{"compound": "S at the Σ19 (331)[1-10] symmetric tilt grain boundary in fcc Cu", "system": "interstitially segregated, 3.59 solute atoms per square nanometre", "method": "LAK + Landauer transport", "remark": "the same calculation in r2SCAN missed its lab check on pure metals' clean boundaries; the solute changed the boundary's structure; may not be converged", "specific resistance added to the clean boundary's [fΩ m²]": 0.193, "specific resistance [fΩ m²]": 0.457, "mean electron reflection probability [%]": 34.6, "Landauer conductance per area [×10¹⁵ S/m²]": 0.7561}
{"compound": "gas-phase reaction Te(OMe)2 → Te(OMe) + OMe", "method": "a collision-limit estimate on r2SCAN-D4//PBE0-D3(BJ)", "remark": "not checked against measurements", "log10 of an upper bound on the high-pressure rate constant in s⁻¹ (200 °C)": -4.9, "log10 of an upper bound on the high-pressure rate constant in s⁻¹ (300 °C)": -0.8, "log10 of an upper bound on the high-pressure rate constant in s⁻¹ (400 °C)": 2.1}
{"compound": "HfO2 (polar orthorhombic, No. 29) doped with Sc on 6.25% of cation sites and F on 3.12% of anion sites", "system": "unstressed, one Hf30Sc2O62F2 special quasi-random structure, single-domain, long axis labelled 1, positive 3 along the polarization relative to the fluorite parent phase", "method": "r2SCAN+rVV10", "remark": "not checked against measurements", "elastic constant C11 [GPa]": 403, "elastic constant C22 [GPa]": 408, "elastic constant C33 [GPa]": 403, "elastic constant C23 [GPa]": 133, "elastic constant C13 [GPa]": 116, "elastic constant C12 [GPa]": 154}
{"compound": "low-density amorphous InGaZnO4 (mass density 5.53 g/cm³) containing an H_i defect", "system": "O site avg., first neighbours = 1 In + 1 Ga + 1 Zn", "method": "r2SCAN meta-GGA", "remark": "a learned potential made the glass; not checked against measurements", "energy relative to the average O site (charge +1) [eV]": -0.12}
{"compound": "regular Hf–O bond near the interface between amorphous In2O3 and amorphous HfO2 on top of it", "system": "2.0 Å into the amorphous HfO2 from interface 1, total charge 0, reaction: among the atoms of Hf-O + HF, a step that breaks In-O, In-O, In-O, In-O, In-O, Hf-O, Hf-O, Hf-F, Hf-O, Hf-O and Hf-F and forms In-O, In-O, In-O, In-O, Hf-O, Hf-O, Hf-F, Hf-F, Hf-O and Hf-O", "method": "RPBE", "remark": "one path at one site in one model; a more direct path may be much lower; may include a change elsewhere in the stack; not checked against measurements", "energy of the transition state relative to the neutral site alone and HF in the gas [eV]": 1.53}
{"compound": "Al(SH)2⁺ + SH + 2e⁻ channel in electron ionization of gas-phase Al(SH)3", "method": "r2SCAN-D4//ωB97X-D3(BJ)", "remark": "not checked against measurements", "thermochemical threshold energy at 0 K [eV]": 11.10}
{"compound": "Ga-doped wurtzite Al0.83Sc0.17N with Ga on 50% of cation sites", "system": "zero stress, one Ga24Al16Sc8N48 special quasirandom structure (SQS)", "method": "r2SCAN+rVV10", "effective coordination number of Ga": 4.0, "mean bond length of Ga [Å]": 1.951, "effective coordination number of Al": 4.0, "mean bond length of Al [Å]": 1.899, "effective coordination number of Sc": 4.0, "mean bond length of Sc [Å]": 2.067}
{"compound": "gas-phase reaction InCl2(NMe2) → InCl(NMe2) + Cl", "method": "ωB97M-V//PBE0-D3(BJ)", "remark": "not checked against measurements", "bond dissociation enthalpy at 298 K [kJ/mol]": 369.2, "Gibbs energy of reaction at 298 K and 1 bar [kJ/mol]": 320, "Gibbs energy of reaction at 500 K and 1 bar [kJ/mol]": 286, "Gibbs energy of reaction at 700 K and 1 bar [kJ/mol]": 252}
{"compound": "breaking of the Mo-O bond in a cluster model of MoO3, MoO2(OH)-OMoO2OH, on reaction with Cl⁻ in the aqueous phase", "system": "3 additional explicit H₂O, etchant at 1 mol L⁻¹, path starting with binding of the new group at the metal center", "method": "ωB97M-V/SMD//B3LYP-D4", "remark": "this method missed its lab check; the vibrations don't confirm a saddle; includes the metal's uptake of water; the metal may hold too few waters; forms with a further bridge, which can be much lower, were left out", "electronic energy of the second transition state relative to the separated reactants (Mo-O breaks) [kJ/mol]": -45.7}
{"compound": "amorphous In-Zn-O with In:Zn = 1:1", "system": "O atom (bonded to 1 In and 3 Zn; 3.24 Å from the defect) at interstitial H (charge -1; as a hydroxyl; nearest metals Zn at 2.2 Å, Zn at 2.4 Å, In at 2.6 Å, In at 2.6 Å and In at 2.7 Å)", "method": "HSE06 on r2SCAN geometries", "remark": "such values missed their lab check; a learned potential made the glass; metals trap two of the electrons, and in HSE06 such forms are almost never as stable as charge +1; includes a lasting rearrangement of the glass", "quadrupole coupling C_Q of ¹⁷O [MHz]": 2.47}
{"compound": "Ru(0001), with a quarter layer of O in hcp hollows (2×2)", "system": "C atom (bonded to 3 H and N; C-N 1.45 Å; one of 2 alike) of intact adsorbed SiMe2(NMe2)2, coverage 0.99 per nm²", "method": "r2SCAN ΔSCF on r2SCAN+rVV10 geometries", "remark": "its lab check passed, but had no case like this; the hole is probably overscreened in this small cell", "core-level C 1s binding energy (from the Fermi level, calibrated to one measured line) [eV]": 285.63}
{"compound": "SeOCl2 + O channel of gas-phase SeO2Cl2 dissociation", "method": "B2GP-PLYP-D3(BJ)//ωB97X-D3(BJ)", "remark": "not checked against measurements", "bond dissociation energy at 0 K [eV]": 2.13}
{"compound": "gaseous Ir(Me-amd)(C2H4)2⁻", "system": "doublet, anion of: (N,N'-dimethylacetamidinato)bis(ethylene)iridium", "method": "ωB97X-D3(BJ)", "largest C2H4-Ir-N angle [degrees]": 112, "N-Ir-N angle [degrees]": 58}
{"compound": "α-cristobalite SiO2(101) with 4.9 NH2 per nm²", "system": "gain peak (mostly the scissor of NH2 bonded to Si) in the infrared difference spectrum (after less before, reacting groups only, field normal to the surface, 20 cm-1 line width) of the step N-H* + HfCl4 → N-HfCl3* + HCl, 1.6 nm² cell", "method": "r2SCAN+rVV10", "remark": "not checked against measurements; one of several forms of this termination; the product may have lower forms", "infrared intensity gained (per cell, as that of one line of the same height) [km/mol]": 46}
{"compound": "gas-phase formation of Ga(C2H5)2(CH3O) and C2H6 from Ga(C2H5)3 and CH3OH by protonolysis", "method": "ωB97M-V//ωB97X-D3(BJ)", "remark": "this method missed its lab check on activation energies", "activation enthalpy at 298 K (from separated reactants, singlet path) [kJ/mol]": 29.8}
{"compound": "gas-phase dissociative ionization e⁻ + Zr(NMe2)2(OH)2 → Zr(NMe2)(OH)2⁺ + NMe2 + 2 e⁻", "method": "r2SCAN-D4//ωB97X-D3(BJ)", "remark": "not checked against measurements", "thermochemical threshold energy at 0 K [eV]": 9.30}
{"compound": "cubic RhAl", "space_group": "Pm-3m", "system": "rhodium self-interstitial", "method": "PBEsol + transition-state theory with r2SCAN vibrations", "remark": "the same calculation in r2SCAN missed its lab check on diffusion in compounds", "log10 of the defect's own diffusion coefficient in cm²/s at 300 °C": -6.8}
{"compound": "BHOH* dissociation to BOH* + H* at the (321) surface of molybdenum", "method": "optB88-vdW//rev-vdW-DF2", "remark": "not checked against measurements", "reaction energy (each species adsorbed separately) [eV]": -0.32}
{"compound": "gas-phase ion-pair formation e⁻ + Nb(vinyl)F4 → NbF4⁻ + C2H3⁺ + e⁻", "method": "r2SCAN-D4//ωB97X-D3(BJ)", "remark": "not checked against measurements", "thermochemical threshold energy at 0 K [eV]": 10.14}
{"compound": "single gas-phase pair of neutral K atoms", "system": "lowest-energy spin-unrestricted solution found", "method": "scalar-relativistic r2SCAN", "expectation value of S² (1.1 Å apart)": 2.03, "expectation value of S² (1.2 Å apart)": 0.00, "expectation value of S² (1.3 Å apart)": 0.00, "expectation value of S² (1.4 Å apart)": 0.00, "expectation value of S² (1.5 Å apart)": 0.00, "expectation value of S² (1.6 Å apart)": 0.00}
{"compound": "gaseous In(Me-amd)", "system": "name: (N,N'-dimethylacetamidinato)indium", "method": "ωB97M-V//ωB97X-D3(BJ)", "remark": "not checked against measurements", "vertical ionization energy [eV]": 7.33, "adiabatic ionization energy [eV]": 7.01}
{"compound": "In-doped AlN in the planar-constrained layered hexagonal phase (25% cation substitution, dopants sequentially filling neighboring (0001) planes)", "system": "Al36In12N48 supercell, zero stress", "method": "HSE06 on r2SCAN+rVV10 geometries", "remark": "not checked against measurements", "energy relative to the wurtzite phase [meV per formula unit]": 377.3}
{"compound": "β-Si3N4(0001) surface with OH and NH densities of 6.0 and 6.0 nm⁻², respectively", "system": "reaction C4H12NSi* + H2O → C4H13NOSi + H* at a full inhibitor layer of bis(dimethylamino)dimethylsilane (bound by SiMe2(NMe2)2 + H* → SiC4H12N* + C2H7N; 2.0 per nm²), surface cell area 1.50 nm²", "method": "r2SCAN+rVV10", "remark": "the slab has a lower form", "length of the new H-N bond in the product [Å]": 1.02, "length of the new H-O bond in the product [Å]": 0.97}
{"compound": "amorphous In-Ga-O with In:Ga = 1:1", "system": "O atom (neighbours Ga at 1.84 Å (which has 4 O), In at 2.05 Å (3 O), In at 2.19 Å (5 O); 1.9 Å from the defect) at an O vacancy holding one H (charge 0; as H on metal; the missing O was bonded to 3 In and 1 Ga; nearest metals In at 1.6 Å, Ga at 2.2 Å, In at 2.3 Å, In at 3.3 Å and Ga at 3.6 Å)", "method": "LAK on r2SCAN geometries", "remark": "not checked against measurements; a learned potential made the glass; this form is never the stable one in HSE06", "isotropic ¹⁷O hyperfine coupling [MHz]": -39.4, "principal ¹⁷O hyperfine value (smallest in size) [MHz]": -25.7, "principal ¹⁷O hyperfine value (middle in size) [MHz]": -25.8, "principal ¹⁷O hyperfine value (largest in size) [MHz]": -66.7}